Calculated properties

1. C [Fd-3m], complex formed by a lattice vacancy and As at a substitutional site (VC–AsC), charge +1, spin 1, about D3d symmetry, nucleus: C with 4 C at 1.51 to 1.56 Å, 1.51 Å from the atom with the most spin, mean of 12 alike: HSE06 smallest-magnitude principal value of the ¹³C hyperfine tensor -0.85 MHz, A(¹³C) principal value (second largest in magnitude) -3.47 MHz, largest-magnitude principal value of the ¹³C hyperfine tensor -4.17 MHz, core-polarization contribution to the ¹³C isotropic hyperfine coupling constant -0.76 MHz
2. 3C-SiC, complex formed by H in an interstitial position and a missing Si atom (H_i–V_Si), 3C polytype, charge -1, spin 1, about C3v symmetry, nucleus: C with 3 Si at 1.83 Å, with the most spin, mean of 3 alike: HSE06 smallest-magnitude principal value of the ¹³C hyperfine tensor 38.0 MHz, A(¹³C) principal value (second largest in magnitude) 38.8 MHz, largest-magnitude principal value of the ¹³C hyperfine tensor 108 MHz, core-polarization contribution to the ¹³C isotropic hyperfine coupling constant -26.5 MHz